Simulation summary

the reaction Ir(acac)3* → Ir(CH3C(O)CC(CH3)O)(acac)2* + H* on Ir(111) precovered with 15.5 Zn per nm², 1.61 nm² cell, acac: acetylacetonate by rev-vdW-DF2 (remark: the barrier may be too high, as the path starts above the reactants' lowest state) => transition-state C–H bond length for the bond being broken 2.05 angstrom, absolute value of the transition-state imaginary frequency, frozen slab 558 1/cm, transition-state net Bader charge of the adsorbate -1.21 e, ZPE difference between transition state and initial state -0.26 eV
tungsten substituting for scandium at the Σ3 (112)[1-10] symmetric tilt grain boundary in L1_2 Al3Sc, area per solute atom of 1.64 nm² by RPBE (remark: not checked against measurements; the cut leaves faces that lie above the crystal's plain ones) => change in ideal work of separation per segregant atom, Rice-Wang thermodynamic model, segregant at its most favourable site on either fracture surface (negative if embrittling) -0.28 eV
SiO2(101) (α-cristobalite, 4.9 single silanols/nm²), band of the bend of CH bonded to two C and Ru (mixed with the skeletal bend at CH bonded to two C and Ru; the 5th highest in wavenumber of 8 such; one mode per cell) at the reacting site after the step Ru(chd)(CO)3 → Ru(chd)(CO)2* + CO (chd = 1,3-cyclohexadiene), 1.6 nm² per periodic cell by rev-vdW-DF2 (remark: not checked against measurements; the product may have lower forms) => infrared intensity I_⊥ (per cell, field perpendicular to the surface plane) 0.0 km/mol
atomic F adlayer on the stepped Mo(321) surface, 10.8 at./nm² of F by RPBE on rescaled rev-vdW-DF2 geometries (remark: the same calculation in rev-vdW-DF2 missed its lab check on pure metals) => mean adsorption energy per F atom, F taken from gaseous HF minus ½ H2, negative if exothermic -1.27 eV
the reaction Al(acac)(CH3)2* → Al(acac)(CH3)* + CH3* on Ru(10-11), acac: acetylacetonate by optB88-vdW//rev-vdW-DF2 (remark: the same calculation in rev-vdW-DF2 missed its lab check) => E_TS − E_IS, with the adsorbed reactant as initial state 0.11 eV, transition-state energy relative to the gas-phase reactant -2.79 eV
AlN(0001) with OH (θ = 3/4) and H2O (θ = 1/4) coadsorbed on separate top-layer Al atoms, C atom (in C2H8N, which has no bond to the surface; bonded to 3 H and N; one of 2 alike) of reacted HNMe2 (turned into C2H8N (with H from the slab, with no bond to the surface)), adsorbed at a surface density of 1.00 × 10¹⁴ per cm² by r2SCAN ΔSCF on r2SCAN+rVV10 geometries (remark: not checked against measurements; the slab has an unscreened polarization field; the surface is metastable, as it has a lower form; other products may be lower) => C 1s XPS chemical shift relative to C bonded to 3 H and N in gaseous dimethylamine (HNMe2) 0.32 eV, initial-state part of the C 1s shift (relative to C bonded to 3 H and N in gaseous HNMe2) 1.37 eV, final-state (screening) part of the C 1s shift (relative to C bonded to 3 H and N in gaseous HNMe2) -1.05 eV
gas-phase protolysis MoH2(EtCp)2 + HCOOH → MoH2(EtCp)(HCOO) + EtCpH, EtCpH: 1-ethylcyclopentadiene by PBE0-D3(BJ)//ωB97X-D3(BJ) (remark: the same calculation in ωB97M-V missed its lab check on activation energies; the saddle lies below the separated products) => enthalpy of the singlet transition state relative to the separated reactants at 298 K 126.7 kJ mol⁻¹
sapphire (alumina), copper-calcium pair (Cu(i)–Ca(Al)), charge +1, spin 1/2, about C1 symmetry, nucleus: O with 4 Al at 1.93 to 2.10 Å and 1 Cu at 2.02 Å, 2.02 Å from the atom with the most spin by r2SCAN on HSE06 geometries (remark: in a test radical the isotropic part was over 25% off the all-electron value) => ¹⁷O Fermi contact term -13.5 MHz, anisotropic ¹⁷O hyperfine coupling constant b (A∥ = a + 2b) -7.43 MHz